Formula & Space group & Case & Method & Static k value \\
\hline
Ca₄Cl₅P & C2/m & - & DFT-PBEsol & 8 \\
LiNa₂S₃SbSe & Cm & - & DFT-PBEsol & 14 \\
CsTl2NbSe4 & I-42m & on the lattice of RbTl2NbSe4 & DFT-PBEsol & 15 \\
CaF₆Pb₂ & Immm & - & DFT-r2SCAN & 19 \\